Simulation summary

Calculations on a Si dangling bond (backed by three Si, a model of the Pb1 centre) near the interface of Si(001)/Si₄O₅N₂ interface (1.0 Å into the Si from interface 2, total charge 0, reaction: among the atoms of Si-F + H2O, a step that breaks Si-F and Si-O and forms Si-O and Si-F) with r²SCAN+rVV10 (remark: one path at one site in one model; a more direct path may be much lower; not checked against measurements) yield a forward barrier height of 2.46 eV and an activation energy of the reverse reaction of 1.66 eV.
Calculations on gaseous Rh(MeCp)(CO) (name: carbonyl(methylcyclopentadienyl)rhodium) with ωB97M-V//ωB97X-D3(BJ) (remark: not checked against measurements; a ground state's spin is unsure) yield a vertical ionization potential of 6.83 eV, an ionization energy (adiabatic) of 6.59 eV, a vertical electron affinity EA_v of 0.99 eV and an adiabatic electron affinity (EA_a) of 1.36 eV.
Calculations on the surface reaction cyclo[CH(SiI₃)CHCHCHCH]* → cyclo[CH(SiI₂)CHCHCHCH]* + I* on a δ-Ni₂Si(100) surface terminated by Ni (axes chosen so that b < a < c) with rev-vdW-DF2 (remark: not checked against measurements) yield a reaction energy relative to isolated adsorbed species, without coadsorbate interactions of -2.34 eV.
With PBEsol ΔSCF on r²SCAN+rVV10 geometries, we obtain for a surface Ti atom (bonded to 5 O and Cl; 2.5 Å below the surface's top heavy atom; one of 7 alike) of chlorinated rutile TiO2(110), with 2.6 terminal Cl and 2.6 bridging Cl per nm² (remark: its lab check passed, but had no case like this; its calibration, in a metal, may not carry over; less sure for a transition metal in a compound) a Ti 2p3/2 XPS binding energy on the vacuum scale with single-line experimental calibration of 463.65 eV.
With harmonic transition-state theory on optB88-vdW//rev-vdW-DF2, we obtain for the elementary step SiBr₄* + * → SiBr₃* + Br* on C54-TiSi₂(111) with Si termination (remark: the same calculation in rev-vdW-DF2 missed its lab check on barriers) a log10 k_fwd (s⁻¹) at 200 °C of 8.5, a log10 k_fwd (s⁻¹) at 300 °C of 9.3, a log10 k_fwd (s⁻¹) at 400 °C of 9.8, a common logarithm of the rate constant of the back reaction in s⁻¹ per site, at 300 °C and unit coverages of 0.0 and a log10 of the probability of reaction per surface impingement from the gas at 300 °C of -2.5.
Calculations on the second intermediate in the aqueous cleavage of the Y-O bond of YF2(H2O)-OY(OH)2(H2O) (a cluster model of Y2O3) by F⁻ (3 further explicit waters, etchant at 1 mol/L, a path on which the metal first binds the new group; at this point: with the bond whole and a new group other than water on the metal) with B3LYP-D4/C-PCM yield an Y-O bond distance (bond to the leaving group) of 2.549 Å.
With rev-vdW-DF2, we obtain for CH₃CHCHN(CH₂)CH₂* → CH₂CHCHN(CH₂)CH₂* + H* on the Si-terminated NiSi₂(111) surface a length of the breaking C-H bond in the transition state of 1.65 Å, an imaginary frequency of the transition state (magnitude, rigid slab) of 594 cm⁻¹, a total net Bader charge of the adsorbed species in the TS geometry of -1.31 e and a zero-point vibrational energy correction to the forward reaction barrier of -0.17 eV.
With r²SCAN-D4//ωB97X-D3(BJ), we obtain for the gas-phase ion-pair formation e⁻ + BH2Et → BHEt⁺ + H⁻ + e⁻ (remark: not checked against measurements) a thermochemical onset at 0 K of 10.53 eV.
With r²SCAN+rVV10 with spin–orbit coupling, we obtain for a vacancy of W in free-standing monolayer WS2 (2H) under 2% biaxial compression (remark: such values missed their lab check) a (0/+1) level relative to the valence band maximum of -0.34 eV, a donor ionization energy (0/+1) of 2.10 eV, a (+1/0) charge transition level relative to the vacuum level of -5.99 eV, an acceptor ionization energy (−1/0) of 0.96 eV, a (−1/0) level's depth below the conduction band minimum of 0.80 eV and a (0/-1) charge transition level relative to the vacuum level of -4.69 eV.
With r²SCAN on HSE06 geometries, we obtain for Se on the O site in α-quartz silica (space group No. 154) (charge -1, spin 1/2, about C1 symmetry, nucleus: O with 2 Si at 1.58 to 1.67 Å, 1.67 Å from the atom with the most spin) (remark: this charge is never the stable one) an eQV_zz/h at the ¹⁷O nucleus of -5.27 MHz and an atomic spin population (Voronoi partitioning) of 0.013 electrons.
With ωB97M-V//ωB97X-D3(BJ), we obtain for gaseous IrO2H2 (name: dihydridodioxoiridium) (remark: not checked against measurements; a ground state's spin is unsure) an adiabatic electron affinity (EA_a) of 1.91 eV and an anion vertical electron detachment energy (VEDE) of 2.64 eV.
Calculations on the reaction Mo(OH)Cl4* → MoOCl4* + H* on Mo/Si-terminated tetragonal MoSi2(110) with RPBE//rev-vdW-DF2 (remark: this method puts whole depositions too far uphill) yield a reaction energy relative to isolated adsorbed species, without coadsorbate interactions of 0.09 eV.
With r²SCAN with a full core hole, we obtain for an O atom (of a hydroxyl; neighbours Ga at 1.87 Å (which has 5 O), In at 2.10 Å (6 O); H at 0.995 Å; 1.0 Å from the defect) at interstitial H (charge +1; as a hydroxyl; nearest metals Ga at 2.3 Å, In at 2.6 Å, Ga at 2.6 Å, Zn at 2.7 Å and Ga at 2.9 Å) in InGaZnO₄ with an amorphous structure (remark: such values missed their lab check; a learned potential made the glass) a ΔE_onset (O K-edge XAS, relative to the same atom without the defect) of 2.35 eV and an O K-edge absorption centroid shift relative to the same atom without the defect of 1.01 eV.
With ωB97M-V//ωB97X-D3(BJ), we obtain for the gas-phase dissociation CF3CH=CHF⁻ → CF3CHCH + F⁻ (parent molecule: (E)-1,3,3,3-tetrafluoropropene) (remark: not checked against measurements; the ion is at best metastable) an E_diss at 0 K of 1.69 eV.
With r²SCAN, we obtain for the substitutional Si-F pair (both on Cu sites) in Cu (copper) (space group No. 225) (108-site supercell, 3.08 Å apart, on lattice sites 2.53 Å apart, sharing no host neighbours) (remark: this method missed its lab check on indium's pairs in Cu and Ag) an Eb (positive if bound) of 0.118 eV.
Calculations on an extra Mg atom in organosilicate low-k glass (SiCOH) with one methyl group bonded to each Si (charge 0 e, most stable site in each amorphous cell, cell-averaged) with HSE06 on r²SCAN geometries (remark: not checked against measurements; the glass is a bond-switching model) yield an E_sol (ref. free Mg atom) of -0.32 eV.
With RPBE//r²SCAN+rVV10, we obtain for the reaction NH3(g) → NH2* + H* (dissociative adsorption; NH2 goes to the Ga atom and H to the N atom) at two bonded surface atoms (bare Ga and bare N) on +3.0% biaxially strained clean GaN(10-10) (in-plane supercell area 1.40 nm²) (remark: r2SCAN+rVV10 missed its lab check on barriers) an activation energy from the adsorbed state of 0.73 eV, a transition-state energy relative to the separated reactants of -0.24 eV and a reverse reaction barrier of 1.12 eV.
Calculations on the reaction RuCpEt(CO)2 → Ru(C5H5)(CO)2* + Et* (RuCpEt(CO)2 = dicarbonyl(cyclopentadienyl)(ethyl)ruthenium) on hydroxylated m-ZrO₂(-111) slab carrying 4.5 bridging OH per nm² (lateral cell area 1.33 nm², under 10 Pa of gas) with transition-state theory on rev-vdW-DF2//r²SCAN+rVV10 (remark: this method missed its lab check on sticking probabilities; a higher saddle may lie on the way; a lower path may exist; the product can fall back, so it assumes a further step that takes 1 s; the saddle covers only part of the step; with estimated vibrations) yield a log10 of net reaction events per site per second at 150 °C, disregarding competing reactions of -20.3, a log10 of net reaction events per site per second at 250 °C, disregarding competing reactions of -19.2, a log10 of net reaction events per site per second at 350 °C, disregarding competing reactions of -18.4 and a log10 of net reaction events per site per second at 450 °C, disregarding competing reactions of -17.8.
With DD-PBE0 + transition-state theory with r²SCAN prefactors, we obtain for oxygen vacancy in amorphous mixed In–Zn oxide, metal ratio In:Zn = 2:1 (168-atom cell, configuration 5) (remark: a learned potential made the glass; not checked against measurements; corrected for the glass's own relaxation) a log10 D (cm²/s) at 100 °C, q = +2 of -14.7, a log10 D (cm²/s) at 200 °C, q = +2 of -11.7, a log10 D (cm²/s) at 300 °C, q = +2 of -9.7 and a log10 D (cm²/s) at 400 °C, q = +2 of -8.3.
Calculations on Al_ad on Mo(321) with rev-vdW-DF2 yield a shortest Al–Mo bond length between adsorbate and surface of 2.61 Å.
Calculations on the fcc Ir(111) / Pd3Si-terminated Fe2P-type Pd2Si(0001) junction (listed from the bottom up, matched at 16:3 surface cells, strained by up to 1.5%, each crystal's close-packed rows turned from the last one's by 21°) with r²SCAN (remark: this method missed its lab check; an idealized interface) yield a work of adhesion between bottom Ir and top Pd₂Si of 3.18 J m⁻².
Calculations on a vacuum-separated Hf₀.₅Zr₀.₅O₂ (001) slab containing 4 cation planes and constructed from the non-centrosymmetric orthorhombic structure (space group Pca2_1) ((1×2) slab polarized along c, alternating planes of hafnium and zirconium, 1 O²⁻ per 53 Å² cell taken from the negative face and placed on the positive face) with r²SCAN on r²SCAN+rVV10 geometries (remark: not checked against measurements) yield a relative energy of the parent bulk polymorph, referenced to bulk monoclinic P21/c of 55.3 meV per cation.
Calculations on the reaction Ru(CH3C(CH)C(CH2)CH3)(CO)3* → Ru(CO)3* + CH3C(CH)C(CH2)CH3* on Ru(10-11) with rev-vdW-DF2 (remark: this method missed its lab check) yield a transition-state energy relative to the adsorbed reactant of 0.26 eV.
With r²SCAN ΔSCF on r²SCAN+rVV10 geometries, we obtain for an Al atom (bonded to 3 C, and to 2 Ru and Al of the surface) of intact adsorbed AlEt3 on clean RuAl(110) surface (surface coverage 1.00 nm⁻²) (remark: its lab check passed, but had no case like this) an Al 2p3/2 binding energy shift relative to the substrate peak of 0.64 eV, an Al 2p3/2 BE shift from the substrate line (initial-state part only) of 0.25 eV and a screening component of the substrate-referenced aluminum 2p3/2 binding-energy shift of 0.39 eV.
With DFT-LDA, we obtain for polar orthorhombic (space group No. 29) ZrO₂ co-substituted with Y (6.25% of cation sites) and Ti (3.12% of cation sites) plus compensating O-site vacancies (1.56% of O sites) (stress-free, one Zr₂₉Y₂TiO₆₃ SQS, homogeneous ferroelectric reversal, oxygen shifting across the cation planes via the Pbcm phase) (remark: the same calculation in r2SCAN+rVV10 missed its lab check; real films switch at far lower fields) an intrinsic coercive field from the maximum slope of the switching path, forward of 14.7 MV/cm and a homogeneous-switching coercive field from the path's steepest slope, backward of 15.4 MV/cm.
With r²SCAN, we obtain for the Al-O pair (Al(Si)–O(C)) in 4H-silicon carbide (4H polytype, -1 charge state, C1 symmetry) (remark: the structure may be metastable in r2SCAN) an interatomic distance d_O–Si from the defect O, averaged over 2 adjacent Si atoms of 1.733 Å and a net spin magnetic moment of 0 μ_B.
With r²SCAN-D4/SMD//B3LYP-D4, we obtain for the aqueous cleavage of the Si-H bond of Si(SiH3)(PH2)(OH)-H (a cluster model of silicon with phosphorus) by F⁻ (with 3 extra explicit water molecules and 1 M etchant, via an associative route) (remark: this method missed its lab check) a ΔGRC relative to isolated reactants (T = 25 °C) of 12.5 kJ mol⁻¹, a free energy of the Si–F bond-forming transition state TS1 relative to the isolated reactants at 25 °C of 38.3 kJ mol⁻¹, a ΔG for forming the first intermediate, an adduct, from the separate reactants at 25 °C of 22.5 kJ mol⁻¹, a G_rel of intermediate 2 after bond scission and attachment of a new group to the center (25 °C, reference: separated reactants) of 67.1 kJ mol⁻¹, a G_rel of the 3rd TS (2 H transfers, T = 25 °C, separated reactants as reference) of 59.4 kJ mol⁻¹ and a ΔG of the product complex vs. separated reactants (25 °C) of -58.3 kJ mol⁻¹.
With ωB97M-V//ωB97X-D3(BJ), we obtain for the gas-phase dissociation RhMe(CO)2⁺ → Rh(CO)2 + CH3⁺ (remark: not checked against measurements) an E_diss at 0 K of 4.33 eV.
With optB86b-vdW, we obtain for a 5-layer stack of InSe in AbbA BccB AbbA BccB AbbA stacking (sites lettered from the bottom, anions in capitals) (remark: not checked against measurements) an avg. ESP at layer 2 atoms minus avg. ESP at layer 1 atoms (bottom-up numbering) of 9.9 mV, an avg. ESP at layer 3 atoms minus avg. ESP at layer 2 atoms (bottom-up numbering) of 13.5 mV, an avg. ESP at layer 4 atoms minus avg. ESP at layer 3 atoms (bottom-up numbering) of -13.5 mV and an avg. ESP at layer 5 atoms minus avg. ESP at layer 4 atoms (bottom-up numbering) of -9.9 mV.
With transition-state theory on optB88-vdW//r²SCAN+rVV10, we obtain for RuO4 adsorbed on a full inhibitor layer of ethanethiol (bound by EtSH → C2H5S* + ½ H2; 5.0 per nm²), less one molecule per cell, on bare TiN(100) (1.78 nm² cell) (remark: not checked against measurements; with estimated vibrations) a kB T² d ln k_des/dT for molecular desorption at 250 °C of 6.00 eV, a 150 °C rate constant for desorption as the intact molecule, as log10(k/s⁻¹) of -53.7, a 250 °C rate constant for desorption as the intact molecule, as log10(k/s⁻¹) of -40.0 and a 350 °C rate constant for desorption as the intact molecule, as log10(k/s⁻¹) of -30.7.
With HSE06 on r²SCAN geometries, we obtain for an O atom (bonded to 4 Zn at 1.98 to 2.20 Å) in amorphous In-Zn oxide (In:Zn = 1:3) (defect-free, quenched sample 1) (remark: such values missed their lab check; a learned potential made the glass) a ¹⁷O quadrupole coupling constant (C_Q) of -2.31 MHz.
Calculations on the splitting of adsorbed SiHCl into adsorbed SiCl and one hydrogen adatom on the silicon-terminated (210) face of TiSi (axis lengths b < c < a) with optB88-vdW//rev-vdW-DF2 (remark: not checked against measurements) yield a reaction energy relative to isolated adsorbed species, without coadsorbate interactions of 0.20 eV.